the RPA on formation and cohesion (on r²SCAN's orbitals) gives LiBe2AlO4 (space group R3m, no. 160) a formation energy in the random phase approximation of -3.04 eV per atom and a cohesive energy E_coh from ACFDT-RPA of 5.65 eV per atom.
the RPA on formation and cohesion (on r²SCAN's orbitals) predicts that Sr3Sn (space group P63/m, no. 176) (remark: from white Sn) has a formation energy in the random phase approximation of -0.46 eV per atom.
the RPA on formation and cohesion (on r²SCAN's orbitals) gives Ni2TiS4 (space group Cm, no. 8) (remark: from hcp Ti) a formation energy in the random phase approximation of -0.79 eV per atom.
the RPA on formation and cohesion (on r²SCAN's orbitals) gives tantalum monoarsenide (TaAs) (space group I41md, no. 109) (remark: from grey As) a formation energy in the random phase approximation of -0.64 eV per atom.